removal of one fluorine atom from an isolated SO$_{2}$F$_{2}$ molecule to leave SO$_{2}$F; B2GP-PLYP-D3(BJ)//ωB97X-D3(BJ) (remark: not checked against measurements); bond strength (BDE, 0 K) 4.38 eV
freestanding HfO$_{2}$ membrane with (111) faces and 3 cation layers, derived from the polar oIII polymorph (Pca2_1), polar axis c, 1×2 cell, with 1 × (O²⁻ added on the positive face and O²⁻ taken off on the negative face) per 90 Å² cell; one-shot HSE06 on r2SCAN+rVV10 orbitals and geometries (remark: not checked against measurements; the k-mesh can miss a band edge); ionisation energy E$_{I}$ on the P+ side 7.71 eV; IP (P⁻ surface) 7.50 eV; electron affinity of the positive polar surface 2.02 eV; P− surface electron affinity 1.81 eV; calculated band gap (counting any surface states) 5.69 eV
alpha-alumina, $\mathrm{Ru_{Al}}$, net spin 3 μB at charge +2 and 2 μB at charge +1; DD-r2SCAN (remark: such barriers missed their lab check, and real ones can be far lower); classical hole trapping barrier from configuration-coordinate potential energy curves, defect charge +1 before capture 0.36 eV; non-radiative hole-capture barrier by Marcus theory, starting from charge state +1 0.32 eV
CH$_{3}$NCHO* → CH$_{3}$NCO* + H* on Cu(111); r2SCAN+rVV10//rev-vdW-DF2 (remark: the same calculation in rev-vdW-DF2 missed its lab check); intrinsic activation energy of the surface step, from the adsorbed reactant 1.33 eV
IrCl(CO) adsorbed on Si-terminated IrSi(011) (axes b < a < c); rev-vdW-DF2 (remark: some starts fell apart, so it may be short-lived); q$_{Bader}$(ads) -0.75 e; work function shift on adsorption at 1 adsorbate per 1.57 nm² 0.37 eV; upper end of the adsorbate's harmonic vibrational spectrum 1992 cm⁻¹
Al$_{2}$Ti [Cmmm, #65], 0.2 at.% excess Ti, with the a axis shorter than b; RPBE + transition-state theory with r2SCAN vibrations (remark: the same calculation in r2SCAN missed its lab check on diffusion in compounds; a lower path may exist); local Arrhenius slope −k$_{B}$ ∂ln D/∂(1/T) at 300 °C for net-transport, non-tracer D of whole formula units along b 2.77 eV; log10 of the mass-transport (not tracer) diffusion coefficient of whole formula units in cm²/s at 100 °C along the b axis -40.7; log10 of the mass-transport (not tracer) diffusion coefficient of whole formula units in cm²/s at 300 °C along the b axis -27.6; log10 of the mass-transport (not tracer) diffusion coefficient of whole formula units in cm²/s at 400 °C along the b axis -24.0
SF$_{4}$ + O⁺ + 2e⁻ channel in the electron ionization of gas-phase SOF$_{4}$; ωB97M-V//ωB97X-D3(BJ) (remark: not checked against measurements); thermochemical threshold at 0 K 17.38 eV
silicon (Si) [Fd-3m, #227], Al substituting for Si at an intrinsic stacking fault (ISF) on (111), charge -1; HSE06 on r2SCAN geometries (VASP) (remark: not checked against measurements); segregation energy at the site closest to the fault plane (negative = bound) -0.053 eV